| crystal | space group | theory | reflectivity (450 nm) [%] | reflectivity (550 nm) [%] | reflectivity (633 nm) [%] | reflectivity (650 nm) [%] |
|---|---|---|---|---|---|---|
| La2Ag3In4Al | P-4m2 | r2SCAN | 50 | 52 | 54 | 55 |